First-principles data

| compound | space group | case | functional | remark | result | experiment |
|---|---|---|---|---|---|---|
| ScBiFe2O6 | R3, #146 | no spin | AM05 | - | DOS near EF (about ±0.2 eV) 0.895 states/eV per atom | - |
| TiMo3CN3 | P3m1, #156 | - | AM05 | - | DOS near EF (about ±0.2 eV) 0.315 states/eV per atom | - |
| PbCdSe2 | P-6m2, #187 | on the lattice of PbZnSe2 | vdW-DF2 | - | DOS near EF (about ±0.2 eV) 0.411 states/eV per atom | - |
| ZrSnTe4 | P3m1, #156 | +1.6% biaxial strain in the (0001) plane | PBE+D3(BJ) | - | DOS near EF (about ±0.2 eV) 0.382 states/eV per atom; E_strain 3.523 meV per atom; half-trace of the in-plane stress tensor (compression negative) 1.186 GPa | - |
| Ge2SiC | P3m1, #156 | at 4 GPa | LAK | - | DOS near EF (about ±0.2 eV) 0.217 states/eV per atom | - |
| Ag2CoAl | P3m1, #156 | at 2.5 GPa | LDA | - | DOS near EF (about ±0.2 eV) 0.683 states/eV per atom; mean carrier speed at the Fermi energy 3.829 10⁵ m/s; spin polarisation near the Fermi level -28.63 %; largest on-site spin moment 0.876 μB | - |
| Hf2ZrTiN4 | P2/m, #10 | +2% biaxial strain in the (100) plane | revPBE | - | DOS near EF (about ±0.2 eV) 0.360 states/eV per atom | - |
| copper gallium oxide | P3m1, #156 | at 2 GPa | PBE | doubtful: the average over energy may be far from the value at the Fermi level itself, and can even change the other way | DOS near EF (about ±0.2 eV) 0.414 states/eV per atom | - |
| In2Au2O3Te3 | C2, #5 | - | PBEsol | - | DOS near EF (about ±0.2 eV) 0.195 states/eV per atom | - |
| In2NSb | P3m1, #156 | - | r2SCAN | doubtful | DOS near EF (about ±0.2 eV) 0.235 states/eV per atom; mean carrier speed at the Fermi energy 8.917 10⁵ m/s | - |
| D019 Fe3Sn | - | - | PBEsol | - | DOS near EF (about ±0.2 eV) 0.659 states/eV per atom; spin polarisation near the Fermi level -1.16 %; largest on-site spin moment 2.287 μB | ordered moment = 2.27 μB (D0_19, for Fe, 77 K) |
| Li2MnCoP2 | P-4m2, #115 | -0.5% biaxial strain in the (001) plane | PBE+rVV10L | - | DOS near EF (about ±0.2 eV) 0.561 states/eV per atom; E_strain 0.421 meV per atom; half-trace of the in-plane stress tensor (compression negative) -0.978 GPa | - |
| CaFeCoP2 | I-4m2, #119 | - | PBEsol | - | DOS near EF (about ±0.2 eV) 0.560 states/eV per atom | - |
| TaMo | Pm-3m, #221 | - | MS2 | - | DOS near EF (about ±0.2 eV) 0.584 states/eV per atom; mean carrier speed at the Fermi energy 8.038 10⁵ m/s | - |
| TaWSSe3 | P3m1 | - | LDA | - | DOS near EF (about ±0.2 eV) 0.443 states/eV per atom | - |
| HfTa2C3 | Immm, #71 | -1.5% biaxial strain in the (001) plane | LDA | - | DOS near EF (about ±0.2 eV) 0.275 states/eV per atom; E_strain 12.10 meV per atom; half-trace of the in-plane stress tensor (compression negative) -11.25 GPa | - |
| NiCo2Ge2 | P3m1, #156 | - | WC | - | DOS near EF (about ±0.2 eV) 0.826 states/eV per atom | - |
| W3Ge2Si4 | C2/m, #12 | +1.5% shear strain between [001] and [010] | r2SCAN | - | DOS near EF (about ±0.2 eV) 0.094 states/eV per atom | - |
| TaRhCu2 | P4/mmm | - | BLYP | - | DOS near EF (about ±0.2 eV) 1.057 states/eV per atom; mean carrier speed at the Fermi energy 2.891 10⁵ m/s | - |
| RuCu3 | P4/mmm, #123 | +1.5% shear strain between [110] and [001] | PBE | - | DOS near EF (about ±0.2 eV) 0.799 states/eV per atom; mean carrier speed at the Fermi energy 4.229 10⁵ m/s | - |
| titanium aluminide | P4/nmm, #129 | +2% uniaxial strain along [110] | r2SCAN | - | DOS near EF (about ±0.2 eV) 0.877 states/eV per atom; longitudinal stress in uniaxial tension (+) or compression (−) 1.256 GPa | - |
| tantalum nitride | P-6m2, #187 | on the lattice of WN | SCAN | - | DOS near EF (about ±0.2 eV) 0.028 states/eV per atom | - |
| AlWMo | Imm2, #44 | - | SCAN | - | DOS near EF (about ±0.2 eV) 0.591 states/eV per atom; mean carrier speed at the Fermi energy 5.197 10⁵ m/s | - |
| In2CuSn | C2/m, #12 | at 0.5 GPa | PBEsol | - | DOS near EF (about ±0.2 eV) 0.387 states/eV per atom; mean carrier speed at the Fermi energy 11.14 10⁵ m/s | - |
| ordered Sn0.25Ge0.75 | R3m, #160 | - | PBE | - | DOS near EF (about ±0.2 eV) 0.076 states/eV per atom | - |
| cubic magnesium stannide | - | - | PBE | doubtful | DOS near EF (about ±0.2 eV) 0.081 states/eV per atom | - |
| CrTiHfN3 | I4mm, #107 | - | r2SCAN | - | DOS near EF (about ±0.2 eV) 0.358 states/eV per atom; spin polarisation near the Fermi level 2.19 %; largest on-site spin moment 2.764 μB | - |
| NiFePBr | - | 2D sheet, +1.6% uniaxial strain in its plane, at right angles to a shortest lattice vector, other dimensions held | r2SCAN | - | DOS near EF (about ±0.2 eV) 0.545 states/eV per atom; E_strain 1.994 meV per atom; σ2D (uniaxial, tensile positive) 1.093 N/m | - |
| NiAs-type chromium monotelluride | - | +2% uniaxial strain along [11-20], other dimensions held | optB88-vdW | - | DOS near EF (about ±0.2 eV) 0.488 states/eV per atom; mean carrier speed at the Fermi energy 3.715 10⁵ m/s; spin polarisation near the Fermi level 60.63 %; largest on-site spin moment 3.699 μB | unstrained CrTe (NiAs type, P63/mmc): ordered moment = 2.45 μB (for Cr) |
| alpha-Zr | P63/mmc | +2.25% shear strain between [0001] and [1-100] | PBE | - | DOS near EF (about ±0.2 eV) 1.029 states/eV per atom; mean carrier speed at the Fermi energy 3.198 10⁵ m/s; E_strain 0.935 meV per atom; tangential stress 0.580 GPa | - |
| Fe2Ni | I4/mmm, #139 | - | PW91 | - | DOS near EF (about ±0.2 eV) 0.779 states/eV per atom; mean carrier speed at the Fermi energy 3.631 10⁵ m/s; spin polarisation near the Fermi level -13.75 %; largest on-site spin moment 2.432 μB | - |
| Mo2ReS5Se | P3m1, #156 | - | r2SCAN | - | DOS near EF (about ±0.2 eV) 0.268 states/eV per atom; spin polarisation near the Fermi level 66.19 %; largest on-site spin moment 0.713 μB | - |